{"compound": "amorphous In-Zn-O with In:Zn = 1:5", "system": "O atom (of a hydroxyl; neighbours Zn at 2.04 Å (which has 4 O), Zn at 2.13 Å (4 O), Zn at 2.17 Å (5 O); H at 0.975 Å; 0.97 Å from the defect) at interstitial H (charge +1; as a hydroxyl; nearest metals Zn at 2.4 Å, Zn at 2.4 Å, Zn at 2.5 Å, Zn at 2.8 Å and Zn at 2.8 Å)", "method": "LAK on r2SCAN geometries", "remark": "such values missed their lab check; a learned potential made the glass", "C_Q (e²qQ/h) of ¹⁷O [MHz]": -6.10, "electric-field-gradient (EFG) asymmetry η": 0.33}
{"compound": "amorphous In-Ga oxide (In:Ga = 1:5)", "system": "O atom (bonded to 3 Ga; 2.07 Å from the defect) at interstitial H (charge +1; as a hydroxyl; nearest metals Ga at 2.3 Å, Ga at 2.5 Å, Ga at 2.5 Å, Ga at 2.7 Å and Ga at 3.2 Å)", "method": "LAK on r2SCAN geometries", "remark": "such values missed their lab check; a learned potential made the glass; the sign means little, as η is near 1", "C_Q (e²qQ/h) of ¹⁷O [MHz]": -3.82}
{"compound": "amorphous In-Ga-Zn-O (In:Ga:Zn = 3:2:1)", "system": "O atom (bonded to 1 In and 2 Ga; to 2 In and 2 Ga without the defect; 1.53 Å from the defect) at interstitial H (charge -1; as a hydroxyl; nearest metals Ga at 2.3 Å, In at 2.3 Å, In at 2.6 Å, In at 2.9 Å and Ga at 2.9 Å)", "method": "r²SCAN", "remark": "such values missed their lab check; a learned potential made the glass; it may ionize in a larger cell; metals trap two of the electrons, and in HSE06 such forms are almost never as stable as charge +1", "C_Q (e²qQ/h) of ¹⁷O [MHz]": -4.65, "electric-field-gradient (EFG) asymmetry η": 0.56}
{"compound": "amorphous In-Ga-Zn-O (In:Ga:Zn = 2:3:1)", "system": "O atom (bonded to 1 In and 3 Ga; 3.08 Å from the defect) at an O vacancy (charge 0; the missing O was bonded to 2 In and 1 Ga; nearest metals Ga at 1.5 Å, In at 2.4 Å, In at 2.5 Å, Zn at 2.9 Å and Ga at 2.9 Å)", "method": "LAK on r2SCAN geometries", "remark": "such values missed their lab check; a learned potential made the glass", "C_Q (e²qQ/h) of ¹⁷O [MHz]": -2.24}
{"compound": "amorphous In-Ga-O with In:Ga = 2:1", "system": "O atom (bonded to 1 In and 2 Ga; to 2 In and 2 Ga without the defect; 1.74 Å from the defect) at interstitial H (charge -1; as a hydroxyl; nearest metals In at 2.4 Å, Ga at 2.4 Å, In at 2.6 Å, In at 2.6 Å and In at 3.1 Å)", "method": "r²SCAN", "remark": "such values missed their lab check; a learned potential made the glass; metals trap two of the electrons, and in HSE06 such forms are almost never as stable as charge +1; includes a lasting rearrangement of the glass", "C_Q (e²qQ/h) of ¹⁷O [MHz]": 3.22, "electric-field-gradient (EFG) asymmetry η": 0.36}
{"compound": "amorphous Ga-Zn-O with Ga:Zn = 5:1", "system": "O atom (bonded to 3 Ga; 3.75 Å from the defect) at interstitial H (charge +1; as a hydroxyl; nearest metals Ga at 2.3 Å, Ga at 2.3 Å, Ga at 2.5 Å, Ga at 3.3 Å and Ga at 3.3 Å)", "method": "LAK on r2SCAN geometries", "remark": "such values missed their lab check; a learned potential made the glass", "C_Q (e²qQ/h) of ¹⁷O [MHz]": 4.16}
{"compound": "amorphous In-Zn-O with In:Zn = 2:1", "system": "O atom (neighbours Zn at 2.01 Å (which has 3 O), Zn at 2.02 Å (4 O), In at 2.24 Å (5 O), In at 2.28 Å (6 O); 2.65 Å from the defect) at an O vacancy with one H 2.7 Å away (charge -1; as H on metal; the missing O was bonded to 3 In and 1 Zn; the metals nearest to the vacant site are In at 1.5 Å, In at 2.1 Å, Zn at 2.2 Å, In at 2.4 Å and In at 3.7 Å)", "method": "HSE06 on r2SCAN geometries", "remark": "such values missed their lab check; a learned potential made the glass; it may ionize in a larger cell; metals trap two of the electrons, and in HSE06 such forms are almost never as stable as charge +1", "C_Q (e²qQ/h) of ¹⁷O [MHz]": -2.51, "electric-field-gradient (EFG) asymmetry η": 0.74}
{"compound": "amorphous In-Ga-Zn-O (In:Ga:Zn = 2:1:3)", "system": "O atom (bonded to 1 Ga and 3 Zn; 3.19 Å from the defect) at an O vacancy holding one H (charge +1; as H on metal; the missing O was bonded to 2 In and 1 Ga; nearest metals In at 2.1 Å, In at 2.3 Å, Ga at 2.7 Å, Zn at 3.0 Å and Ga at 3.2 Å)", "method": "HSE06 on r2SCAN geometries", "remark": "such values missed their lab check; a learned potential made the glass; includes a lasting rearrangement of the glass", "C_Q (e²qQ/h) of ¹⁷O [MHz]": -3.25}
{"compound": "amorphous In-Zn-O with In:Zn = 1:2", "system": "O atom (bonded to 1 In and 3 Zn; 3.26 Å from the defect) at an O vacancy (charge 0; the missing O was bonded to 2 In and 1 Zn; nearest metals Zn at 1.6 Å, In at 1.7 Å, In at 1.8 Å, In at 3.3 Å and Zn at 3.6 Å)", "method": "LAK on r2SCAN geometries", "remark": "such values missed their lab check; a learned potential made the glass", "C_Q (e²qQ/h) of ¹⁷O [MHz]": -2.74}
{"compound": "amorphous In-Ga-Zn-O (In:Ga:Zn = 3:1:1)", "system": "O atom (bonded to 2 In and 1 Ga; 2.41 Å from the defect) at an O vacancy holding one H (charge +1; as H on metal; the missing O was bonded to 3 In and 1 Zn; nearest metals In at 2.1 Å, In at 2.2 Å, Zn at 2.2 Å, In at 2.4 Å and Ga at 2.9 Å)", "method": "HSE06 on r2SCAN geometries", "remark": "such values missed their lab check; a learned potential made the glass", "C_Q (e²qQ/h) of ¹⁷O [MHz]": 6.57}
{"compound": "amorphous Ga-Zn oxide (Ga:Zn = 1:2)", "system": "O atom (bonded to 2 Ga and 1 Zn at 1.81 to 2.01 Å), defect-free, quenched sample 3", "method": "r²SCAN", "remark": "such values missed their lab check; a learned potential made the glass; the sign means little, as η is near 1", "C_Q (e²qQ/h) of ¹⁷O [MHz]": 5.67, "electric-field-gradient (EFG) asymmetry η": 0.92}
{"compound": "amorphous In-Ga-Zn-O (In:Ga:Zn = 1:2:1)", "system": "O atom (bonded to 3 In and 1 Ga at 1.84 to 2.34 Å), no defects, quench #6", "method": "r²SCAN", "remark": "such values missed their lab check; a learned potential made the glass", "C_Q (e²qQ/h) of ¹⁷O [MHz]": 3.05, "electric-field-gradient (EFG) asymmetry η": 0.88}
{"compound": "amorphous In-Zn-O with In:Zn = 5:1", "system": "O atom (bonded to 3 In and 1 Zn; 2.72 Å from the defect) at interstitial H (charge -1; as H on metal; nearest metals In at 1.9 Å, In at 2.0 Å, Zn at 2.7 Å, In at 3.2 Å and In at 3.4 Å)", "method": "HSE06 on r2SCAN geometries", "remark": "such values missed their lab check; a learned potential made the glass; usually not the lowest form at this charge", "C_Q (e²qQ/h) of ¹⁷O [MHz]": 1.89}
{"compound": "amorphous Ga-Zn-O with Ga:Zn = 2:1", "system": "O atom (bonded to 3 Ga; 2.63 Å from the defect) at an O vacancy holding one H (charge -1; as H on metal; the missing O was bonded to 2 Ga and 2 Zn; nearest metals Ga at 1.8 Å, Zn at 2.1 Å, Zn at 2.1 Å, Ga at 2.4 Å and Ga at 3.3 Å)", "method": "r²SCAN", "remark": "such values missed their lab check; a learned potential made the glass; metals trap two of the electrons; includes a lasting rearrangement of the glass", "C_Q (e²qQ/h) of ¹⁷O [MHz]": 6.09, "electric-field-gradient (EFG) asymmetry η": 0.08}
{"compound": "amorphous Ga-Zn-O with Ga:Zn = 1:1", "system": "O atom (bonded to 1 Ga and 2 Zn; to 1 Ga and 3 Zn without the defect; 2.36 Å from the defect) at interstitial H (charge +1; as a hydroxyl; nearest metals Ga at 2.4 Å, Zn at 2.6 Å, Ga at 2.7 Å, Zn at 2.9 Å and Ga at 3.1 Å)", "method": "LAK on r2SCAN geometries", "remark": "such values missed their lab check; a learned potential made the glass", "C_Q (e²qQ/h) of ¹⁷O [MHz]": 4.50}
{"compound": "amorphous In-Ga-Zn oxide (In:Ga:Zn = 1:4:1)", "system": "O atom (bonded to 1 Ga and 2 Zn at 1.82 to 2.01 Å), defect-free, quenched sample 3", "method": "HSE06 on r2SCAN geometries", "remark": "such values missed their lab check; a learned potential made the glass", "C_Q (e²qQ/h) of ¹⁷O [MHz]": -3.39}
{"compound": "amorphous Ga2O3", "system": "O atom (bonded to 3 Ga; 2.60 Å from the defect) at interstitial H (charge -1; as H on metal; nearest metals Ga at 1.6 Å, Ga at 2.8 Å, Ga at 2.9 Å, Ga at 3.0 Å and Ga at 3.2 Å)", "method": "LAK on r2SCAN geometries", "remark": "such values missed their lab check; a learned potential made the glass; usually not the lowest form at this charge", "C_Q (e²qQ/h) of ¹⁷O [MHz]": 5.27}
{"compound": "amorphous In-Ga-O with In:Ga = 1:1", "system": "O atom (bonded to 4 Ga; 3.16 Å from the defect) at an O vacancy (charge 0; the missing O was bonded to 1 In and 2 Ga; nearest metals In at 1.3 Å, Ga at 1.6 Å, In at 3.5 Å, Ga at 3.5 Å and Ga at 3.5 Å)", "method": "HSE06 on r2SCAN geometries", "remark": "such values missed their lab check; a learned potential made the glass; includes a lasting rearrangement of the glass", "C_Q (e²qQ/h) of ¹⁷O [MHz]": -4.22}
{"compound": "amorphous In-Ga-O with In:Ga = 3:1", "system": "O atom (bonded to 3 In and 1 Ga at 2.10 to 2.28 Å), no defects, quench #5", "method": "HSE06 on r2SCAN geometries", "remark": "such values missed their lab check; a learned potential made the glass; the sign means little, as η is near 1", "C_Q (e²qQ/h) of ¹⁷O [MHz]": 3.33}
{"compound": "amorphous Ga-Zn-O with Ga:Zn = 1:5", "system": "O atom (bonded to 4 Zn; to 5 Zn without the defect; 3.94 Å from the defect) at interstitial H (charge -1; as a hydroxyl; nearest metals Zn at 2.4 Å, Zn at 2.5 Å, Zn at 2.5 Å, Zn at 2.8 Å and Zn at 3.1 Å)", "method": "HSE06 on r2SCAN geometries", "remark": "such values missed their lab check; a learned potential made the glass; it may ionize in a larger cell; metals trap two of the electrons, and in HSE06 such forms are almost never as stable as charge +1; the sign means little, as η is near 1", "C_Q (e²qQ/h) of ¹⁷O [MHz]": 3.56}
{"compound": "amorphous In-Ga-Zn oxide (In:Ga:Zn = 1:3:6)", "system": "O atom (bonded to 1 Ga and 3 Zn; 3.57 Å from the defect) at an O vacancy holding two H (charge +2; as one H on metal and a hydroxyl; the missing O was bonded to 1 Ga and 3 Zn; nearest metals Ga at 1.6 Å, Zn at 2.1 Å, Zn at 2.1 Å, Zn at 2.6 Å and In at 3.4 Å)", "method": "r²SCAN", "remark": "such values missed their lab check; a learned potential made the glass", "C_Q (e²qQ/h) of ¹⁷O [MHz]": -2.08, "electric-field-gradient (EFG) asymmetry η": 0.37}